* AsH3/(2×2)-O/Ir(111) with a quarter monolayer of fcc-site O, coverage 0.98 per nm², intact: rev-vdW-DF2 shortest adsorbate–surface As–Ir distance 2.40 angstrom